Calculated properties

cubic CaCs2GeCl6 (Fm-3m, no. 225); HSE; computed bandgap energy: 4.75 eV
orthorhombic ordered Hf0.5Zr0.25Ti0.25N (Cmmm, no. 65); HSE; computed bandgap energy: 0.00 eV
hexagonal ZnRu3 (P-6m2, no. 187); PET-OMat-S (machine-learned potential); V/N: 13.9 Å³ per atom
Au2Pd (I4/mmm); r²SCAN; computed bandgap energy: 0.00 eV
tetragonal Al2PtTi (P4/mmm, no. 123); r²SCAN+SOC; computed bandgap energy: 0.00 eV
rhombohedral ordered ScSi0.5Ge0.5Se3 (R3, no. 146), -4.5% biaxial strain in the (0001) plane; MACE-MPA-0+D3(BJ) (machine-learned potential) (remark: without LO-TO splitting); highest Γ-point phonon frequency: 443 cm⁻¹
rhombohedral Zn3PtMg2 (R-3m, no. 166); PET-OMat-S (machine-learned potential); formation energy per atom: -0.43 eV/atom
rhombohedral AlPt2La (R-3m, no. 166); HSE; C13: 80.04 GPa; C33: 132.1 GPa; C44: 29.80 GPa; Hill-averaged Poisson ratio: 0.347; longitudinal sound velocity v_l (polycrystalline): 3.771 km/s; speed of sound (shear waves, polycrystal): 1.827 km/s